{"compound": "bare Mo(110)", "system": "Si atom (bonded to 3 O and C) of intact adsorbed SiPh(OMe)3, coverage 0.65 per nm²", "method": "RPBE ΔSCF on r2SCAN+rVV10 geometries", "remark": "not checked against measurements", "core-level Si 2p3/2 binding-energy shift (relative to Si bonded to 3 O and C in gaseous SiPh(OMe)3, after adding the adsorbate-free surface's work function) [eV]": -0.11}
{"compound": "α-Al2O3", "space_group": "No. 167", "system": "nearest-neighbor Ca_Al–F_O pair, charge -1, spin 1/2, about C1 symmetry, nucleus: Ca with 5 O at 2.08 to 2.36 Å and 1 F at 2.09 Å, part of the defect, 3.23 Å from the atom with the most spin", "method": "HSE06", "remark": "this charge is never the stable one", "C_Q(⁴³Ca) [MHz]": -5.54, "quadrupolar asymmetry parameter η_Q": 0.67, "net spin within the atom's Voronoi cell [electrons]": 0.117, "l = 0 projected spin population in the atom's PAW sphere [electrons]": 0.024, "N_p↑ − N_p↓ in the atom's PAW sphere [electrons]": 0.006, "atomic d spin population ρ_d (PAW sphere) [electrons]": 0.046}